{"compound": "C6H6IP", "space_group": "P2_1/m", "system": "[010] axis strained uniaxially by -1.6%", "method": "rVV10", "hole eff. mass (directional harmonic avg.) [m_e]": 2.664, "strain energy per atom [meV/atom]": 0.353, "longitudinal stress in uniaxial tension (+) or compression (−) [GPa]": -0.302}
{"compound": "NbCr4Al3", "space_group": "P4/mmm", "method": "DFT-HSE06", "volume [Å³/atom]": 14.8}
{"compound": "Cs2K3AuO2Te", "space_group": "P-4m2", "method": "HISS", "calculated minimum direct band gap [eV]": 2.955}
{"compound": "Ta4Nb3W", "space_group": "P4/mmm", "system": "+1.6% uniaxial strain along [100], other dimensions held", "method": "DFT-r2SCAN", "average DOS within approximately ±0.2 eV of the Fermi level [states/eV per atom]": 1.248, "strain energy per atom [meV/atom]": 3.656, "longitudinal stress in uniaxial tension (+) or compression (−) [GPa]": 4.355}
{"compound": "bromoform (CHBr3)", "space_group": "P6_3", "method": "HSE06+D3", "a [Å]": 6.460, "cell length c [Å]": 7.355, "density [g cm⁻³]": 3.157, "average nearest-neighbor distance ⟨dNN⟩ [Å]": 1.586, "minimum first-shell distance around C [Å]": 1.084, "distance from carbon to the furthest atom in its first coordination sphere [Å]": 1.084}
{"compound": "ZnSiPSb", "space_group": "Cc", "system": "in the unit cell of ZnSiPAs", "method": "MACE-MPA-0 (machine-learned potential)", "bulk modulus B0 [GPa]": 123}
{"compound": "Ta2S5", "space_group": "C2/c", "method": "GW (G₀W₀@HSE06)", "calculated minimum direct band gap [eV]": 1.358}
{"compound": "La4Zn4Al3In", "space_group": "Pm", "method": "N12", "remark": "doubtful: it includes the strain energy of another functional's geometry", "formation enthalpy [eV per atom]": -0.47}
{"compound": "Si5Ge6C", "space_group": "Pm", "system": "at 3 GPa", "method": "DFT-PBEsol", "average DOS within approximately ±0.4 eV of the Fermi level [states/eV per atom]": 0.086}
{"compound": "ordered Hf0.75Zr0.25O2", "space_group": "I-42m", "method": "DFT-PBEsol", "remark": "without LO-TO splitting", "highest optical phonon frequency at Γ [cm⁻¹]": 699}
{"compound": "PbN3Br", "space_group": "P2_1/m", "method": "GW (G₀W₀@r2SCAN)", "calculated minimum direct band gap [eV]": 4.382, "median optical excitation energy [eV]": 6.694}
{"compound": "Sn9Ge3Si8", "space_group": "C2", "system": "+1% uniaxial strain along [001]", "method": "BEEF-vdW", "volume [Å³/atom]": 28.1}